Simulation summary

[transition-state theory with Eckart tunneling on PW6B95-D3(BJ)//ωB97X-D3(BJ)] the gas-phase abstraction Mo(PhEt)2 + H → Mo(cyclo[C(CH2CH2)CHCHCHCHCH])(PhEt) + H2, PhEt: ethylbenzene (remark: not checked against measurements): log₁₀ of the rate coefficient in cm³ molecule⁻¹ s⁻¹ at 100 °C in the high-pressure limit = -15.2, log₁₀ of the rate coefficient in cm³ molecule⁻¹ s⁻¹ at 200 °C in the high-pressure limit = -14.3, log₁₀ of the rate coefficient in cm³ molecule⁻¹ s⁻¹ at 300 °C in the high-pressure limit = -13.6, log₁₀ of the rate coefficient in cm³ molecule⁻¹ s⁻¹ at 400 °C in the high-pressure limit = -13.1
[r2SCAN+rVV10//rev-vdW-DF2] reaction cyclo[C(CHC)CHCHCHCH]* → CHCHCHC(CH)CHC* on Ru(0001) precovered with 2.0 CN per nm², 1.02 nm² cell (remark: the same calculation in rev-vdW-DF2 missed its lab check on clean surfaces' barriers): activation energy from the adsorbed reactant = 1.04 eV, reverse activation barrier from the adsorbed product = 0.63 eV, ΔE_a,app (covered − clean), with gas-phase reference states = 0.03 eV
[LAK on r2SCAN geometries] amorphous indium gallium oxide with an atomic In:Ga ratio of 1:1, O atom (bonded to 1 In and 2 Ga; 3.20 Å from the defect) at an O vacancy holding two H (charge 0; as two H on metals; the missing O was bonded to 1 In and 2 Ga; nearest metals Ga at 1.9 Å, Ga at 2.0 Å, In at 2.2 Å, In at 3.5 Å and Ga at 3.7 Å) (remark: such values missed their lab check; a learned potential made the glass): electric quadrupole coupling constant C_Q of the O-17 nucleus = 4.59 MHz
[rev-vdW-DF2//r2SCAN+rVV10] amorphous MoO3 with 4.1 OH per nm² (a model of molybdenum's native oxide), reaction O-H* + RuO4 → O* and (RuO4·H)*, 1.46 nm² cell (remark: r2SCAN+rVV10 missed its lab check on barriers; a lower path may exist; one patch of a glass that a learned potential made): activation barrier from the adsorbed state = 1.12 eV, ΔE_TS (vs. separated reactants) = 0.77 eV